First-principles data

La₂ScFeO₆ [P1̄, triclinic], neutral vacant La site (Va_La), 30-site supercell | r2SCAN (remark: not the ground state) | mean outward shift of the defect site's first shell of neighbours 0.402 Å | largest shift of a host atom 0.512 Å
Ca4MgGa3 [P4/mmm], neutral Ga vacancy (site 2 of 3), 32-atom cell | r2SCAN | mean outward shift of the defect site's first shell of neighbours 0.044 Å | largest shift of a host atom 0.088 Å
InGa5P3Sb3 [P1], neutral Sb-on-Ga antisite (site 2 of 5), 24-atom cell | r2SCAN | mean outward shift of the defect site's first shell of neighbours 0.250 Å | largest shift of a host atom 0.871 Å
LiSr₂Fe₂N₃ [C2/c, monoclinic], neutral vacant N site (Va_N) (3-fold site), 32-site supercell | PBEsol | mean outward shift of the defect site's first shell of neighbours 0.085 Å | largest shift of a host atom 0.149 Å